Computed values

Cu<sub>4</sub>CdMgSi<sub>2</sub>Se<sub>8</sub> in Pm by DFT-PBE (remark: doubtful: it includes the strain energy of another functional's geometry) => mixing energy relative to MgCu<sub>2</sub>SiSe<sub>4</sub> and CdCu<sub>2</sub>SiSe<sub>4</sub> in the Pmn21 structure 0.254 meV/atom